According to r2SCAN+D4, As4 Ga4 In1 P1 [R3m] (biaxial ε∥ = +1.5%, (0001) plane) has an elastic strain energy of 5.119 meV/atom and a direction-averaged in-plane stress σip (positive for tension) of 2.307 GPa.